First-principles data

Q: What does LAK give for GeBi2Se2Te2 [No. 160]?
A: The computed band gap is 0.77 eV.

Measurements on Cu (Fm-3m) find a mean surface energy of 1.75 J/m² (in ultra high vacuum or helium).
Task: estimate the PW91 result for the face-centered cubic Cu(111) surface (4.2 Å film) (remark: doubtful: it includes the strain energy of another functional's geometry).
Answer: surface energy γ 1.28 J/m2

Q: What does DFT (LDA) give for a (101) film of ZnGa2S4 (about 9 Å thick (on the ordered crystal's own axes), with Te for the outermost S)?
A: The electron affinity is 4.20 eV.

Q: What does PET-OMat-S (machine-learned potential) give for the (010) surface of niobium vanadium arsenide NbVAs4 [No. 8] (10.1 Å film)?
A: The surface energy γ is 1.36 J/m2.